DFT results

Formula & Space group & Functional & Computed band gap [eV] \\
\hline
Al5N6 & Imm2 & GW (G0W0@HSE06) & 2.74 \\
Ti$_2$NbAl$_2$ & Cmmm & r2SCAN & 0.00 \\